We ran r2SCAN on Sc2TaRh5B2 [No. 127] and found that its absorption cross section per particle volume (C_abs/V) for a small sphere immersed in water, 400 to 700 nm is 11 μm²/μm³ and its absorption cross section per particle volume (C_abs/V) for a small sphere immersed in water, 700 to 1350 nm is 5.5 μm²/μm³.

When BaCu2Si [No. 59] is calculated with r2SCAN, the absorption cross section per particle volume (C_abs/V) for a small sphere immersed in water, 400 to 700 nm is 22 μm²/μm³ and the absorption cross section per particle volume (C_abs/V) for a small sphere immersed in water, 700 to 1350 nm is 5.5 μm²/μm³.

When TiCuSn [No. 139] is calculated with r2SCAN, the absorption cross section per particle volume (C_abs/V) for a small sphere immersed in water, 400 to 700 nm is 15 μm²/μm³ and the absorption cross section per particle volume (C_abs/V) for a small sphere immersed in water, 700 to 1350 nm is 4.6 μm²/μm³.

When La2Ni5C3 [No. 127] is calculated with r2SCAN, the absorption cross section per particle volume (C_abs/V) for a small sphere immersed in water, 400 to 700 nm is 18 μm²/μm³ and the absorption cross section per particle volume (C_abs/V) for a small sphere immersed in water, 700 to 1350 nm is 6.3 μm²/μm³.

When La3Ni4In4 [No. 71] is calculated with r2SCAN, the absorption cross section per particle volume (C_abs/V) for a small sphere immersed in water, 400 to 700 nm is 15 μm²/μm³ and the absorption cross section per particle volume (C_abs/V) for a small sphere immersed in water, 700 to 1350 nm is 5.3 μm²/μm³.

We ran r2SCAN on CaRh3ZnGa [No. 187] and found that its absorption cross section per particle volume (C_abs/V) for a small sphere immersed in water, 400 to 700 nm is 24 μm²/μm³ and its absorption cross section per particle volume (C_abs/V) for a small sphere immersed in water, 700 to 1350 nm is 4.0 μm²/μm³.

We ran r2SCAN on YMgIr4 [No. 216] and found that its absorption cross section per particle volume (C_abs/V) for a small sphere immersed in water, 400 to 700 nm is 10 μm²/μm³ and its absorption cross section per particle volume (C_abs/V) for a small sphere immersed in water, 700 to 1350 nm is 3.2 μm²/μm³.

When La2MgNi3As4 [P-4m2] is calculated with r2SCAN, the absorption cross section per particle volume (C_abs/V) for a small sphere immersed in water, 400 to 700 nm is 14 μm²/μm³ and the absorption cross section per particle volume (C_abs/V) for a small sphere immersed in water, 700 to 1350 nm is 6.4 μm²/μm³.

We ran r2SCAN on Mg5Ga4Ge [P4/mmm] and found that its absorption cross section per particle volume (C_abs/V) for a small sphere immersed in water, 400 to 700 nm is 10 μm²/μm³ and its absorption cross section per particle volume (C_abs/V) for a small sphere immersed in water, 700 to 1350 nm is 1.1 μm²/μm³.

We ran r2SCAN on LaRhPdGe2 [No. 129] and found that its absorption cross section per particle volume (C_abs/V) for a small sphere immersed in water, 400 to 700 nm is 20 μm²/μm³ and its absorption cross section per particle volume (C_abs/V) for a small sphere immersed in water, 700 to 1350 nm is 6.3 μm²/μm³.

We ran r2SCAN on SrYGa2 [No. 123] and found that its absorption cross section per particle volume (C_abs/V) for a small sphere immersed in water, 400 to 700 nm is 17 μm²/μm³ and its absorption cross section per particle volume (C_abs/V) for a small sphere immersed in water, 700 to 1350 nm is 5.7 μm²/μm³.

When TiVMo6 [P4/mmm] is calculated with r2SCAN, the absorption cross section per particle volume (C_abs/V) for a small sphere immersed in water, 400 to 700 nm is 10 μm²/μm³ and the absorption cross section per particle volume (C_abs/V) for a small sphere immersed in water, 700 to 1350 nm is 3.7 μm²/μm³.

We ran r2SCAN on Th3B2C3 [No. 10] and found that its absorption cross section per particle volume (C_abs/V) for a small sphere immersed in water, 400 to 700 nm is 18 μm²/μm³ and its absorption cross section per particle volume (C_abs/V) for a small sphere immersed in water, 700 to 1350 nm is 8.3 μm²/μm³.

When V12RuSi3 [No. 47] is calculated with r2SCAN, the absorption cross section per particle volume (C_abs/V) for a small sphere immersed in water, 400 to 700 nm is 11 μm²/μm³ and the absorption cross section per particle volume (C_abs/V) for a small sphere immersed in water, 700 to 1350 nm is 3.0 μm²/μm³.

When PtSbTe4 [P2/m] is calculated with r²SCAN+rVV10, the absorption cross section per particle volume (C_abs/V) for a small sphere immersed in water, 400 to 700 nm is 13 μm²/μm³ and the absorption cross section per particle volume (C_abs/V) for a small sphere immersed in water, 700 to 1350 nm is 3.6 μm²/μm³.

We ran r2SCAN on ScAlB4 [Cmmm] and found that its absorption cross section per particle volume (C_abs/V) for a small sphere immersed in water, 400 to 700 nm is 16 μm²/μm³ and its absorption cross section per particle volume (C_abs/V) for a small sphere immersed in water, 700 to 1350 nm is 5.7 μm²/μm³.